Computed values

1. B4 ZnO, K at the Zn position, defect charge of -1: r2SCAN meta-GGA distance from K to O (the 3 nearest O) 2.41 Å, stretching force constant between K and O (the 3 nearest O) 4.3 eV/Å², distance from K to O (the 4th nearest O) 2.46 Å, stretching force constant between K and O (the 4th nearest O) 3.6 eV/Å²
2. pristine Au(111), ordered monolayer of the sulfonic acid C8H18O3S (R-SO3H → RSO3* + ½ H2, R = octyl), 3.43 molecules per square nanometre, with 1 in the computational cell: optB88-vdW on rev-vdW-DF2 geometries (remark: not checked against measurements; without the herringbone reconstruction) reaction energy per molecule (from the uncoated surface and the gas, negative if favourable) -1.00 eV